Simulation summary

diamond cubic Si, oxygen–gold complex (O_i–Au_Si), charge 0, spin 1/2, about Cs symmetry, nucleus: Au with 4 Si at 2.37 to 2.43 Å, part of the defect, 2.42 Å from the atom with the most spin by PBEsol on HSE06 geometries => Voronoi atomic spin population ρ 0.141 electrons